Calculated properties

CrSbSe$_{3}$ in Pnma / r2SCAN+rVV10 (remark: without LO-TO splitting) / highest-frequency Γ mode without LO–TO splitting 281 cm⁻¹
SrS2O7 in P-1, holes / r2SCAN+SOC (remark: The holes are so heavy that they may hop rather than move in bands, which the calculation assumes) / absolute Seebeck coefficient S(T = 900 K) at doping level N = 1e+18 cm⁻³ 852 uV/K / absolute Seebeck coefficient S(T = 900 K) at doping level N = 1e+19 cm⁻³ 653 uV/K / absolute Seebeck coefficient S(T = 900 K) at doping level N = 1e+20 cm⁻³ 454 uV/K / absolute Seebeck coefficient S(T = 900 K) at doping level N = 1e+21 cm⁻³ 254 uV/K
tetragonal Ruddlesden–Popper Mn$_{2}$Ca$_{3}$O$_{7}$ / r2SCAN+U (remark: has imaginary modes) / phonon ω$_{min}$ (imaginary modes negative) -163 cm⁻¹ / largest phonon frequency in the Brillouin zone 875 cm⁻¹ / zone-center wavenumber ν$_{LO}$ of the highest longitudinal mode 813 cm⁻¹
ScLiAs$_{2}$O$_{7}$ in C2 / DFT-r2SCAN (remark: has imaginary modes) / optical permittivity ε$_{opt}$ 3.21 / index of refraction 1.79 / birefringence Δn 0.021 / reflectance R (hν < E$_{g}$) 0.080 / electronic contribution to the polarizability 13.9 Å³ per formula unit / highest polar LO phonon frequency 1007 cm⁻¹